DFT results

formula, space group, system, functional, remark, result
CsRbPb2Br6 (cesium rubidium lead bromide), "Pmn21, #31", -, LDA, -, E_f -1.55 eV atom⁻¹
Sc2Y2SeS3, "Pm, #6", -, SCAN, doubtful: it includes the strain energy of another functional's geometry, mixing enthalpy with respect to R3m YScSe2 and R3m YScS2 30.74 meV atom⁻¹
MnNiIrPt, Pmmm, on the lattice of VNiIrPt, PBEsol, -, magnetic moment 0.90 μB/atom
Al2GaBP4, "R3m, #160", -, r²SCAN, -, computed smallest direct gap 1.273 eV
Au4Mg2SeS7, "P1, #1", -, PBEsol, -, computed band gap 0.63 eV
Li2BeSiTe4, I-4, at 6 GPa, r²SCAN, -, lattice constant a 6.017 Å; cell length c 10.63 Å; volumetric mass density 4.845 g cm⁻³; mean nearest-neighbor separation 2.441 Å; d_min(Li–first shell) 2.583 Å; maximum first-shell Li–neighbour separation r_max 2.615 Å
intermetallic CuSnBi, "P63mc, #186", at 4 GPa, r²SCAN-L, -, computed band gap 0.00 eV
intermetallic La2AuAg3, "Pmm2, #25", at 2 GPa, OFR2, -, average volume per atom 22.9 A^3/atom
CuSi (copper silicide), "Immm, #71", at 7.5 GPa, r²SCAN+rVV10, -, density of states within about 0.2 eV of the Fermi energy 0.230 states/eV per atom
tantalum tetratelluride, "P4/mcc, #124", "+1.6% uniaxial strain along [001], other dimensions held", HSE06, -, E_strained − E_unstrained 2.249 meV atom⁻¹; axial stress under uniaxial loading (tensile positive) 1.555 GPa
RbYTe2 (rubidium yttrium telluride), "P-3m1, #164", -, sX-LDA, -, computed band gap 1.76 eV
scandium iodide, "R-3, #148", "+3% biaxial strain in the (0001) plane, other dimensions held", rVV10, without LO-TO splitting, highest phonon wavenumber at q = 0 (without LO–TO splitting) 232 cm⁻¹